gaseous ClOF, name: fluorooxochlorine / binary-encounter-Bethe (BEB) theory on Hartree-Fock orbitals with an ωB97M-V threshold (remark: not checked against measurements) / total ionization cross section at an incident electron energy of 12 eV 0.0913 Å² / total ionization cross section at an incident electron energy of 15 eV 0.356 Å² / total ionization cross section at an incident electron energy of 20 eV 0.982 Å² / total ionization cross section at an incident electron energy of 30 eV 2.51 Å² / total ionization cross section at an incident electron energy of 50 eV 4.17 Å² / total ionization cross section at an incident electron energy of 70 eV 4.83 Å²
gaseous GeFBr2, name: dibromofluorogermyl radical / r²SCAN-D4//ωB97X-D3(BJ) (remark: not checked against measurements) / VIE 9.60 eV / adiabatic IP 8.65 eV / vertical electron affinity (VEA) 2.86 eV / adiabatic electron affinity 3.70 eV / vertical detachment energy of the anion 4.18 eV
diamond cubic Si (Fd-3m), vacancy of Si next to interstitial Cl, net spin 0 μB at charge +1 and 1 μB at charge 0 / DD-r²SCAN (remark: may be a broken-symmetry spin state; other motions may carry the capture; such barriers missed their lab check, and real ones can be far lower) / E$_b$ (Marcus), electron capture, q = +1 0.17 eV
amorphous InGaZnO4, O atom (of a hydroxyl; neighbours Zn at 2.02 Å (which has 5 O), Zn at 2.14 Å (4 O), In at 2.40 Å (6 O); H at 0.989 Å; 0.99 Å from the defect) at interstitial H (charge -1; as a hydroxyl; nearest metals Zn at 2.4 Å, Zn at 2.4 Å, Zn at 2.5 Å, In at 2.7 Å and Ga at 2.8 Å) / HSE06 on r²SCAN geometries (remark: such values missed their lab check; a learned potential made the glass; metals trap two of the electrons, and in HSE06 such forms are almost never as stable as charge +1; includes a lasting rearrangement of the glass) / oxygen-17 quadrupolar coupling C_Q -4.25 MHz / asymmetry parameter of the nuclear quadrupole interaction 0.21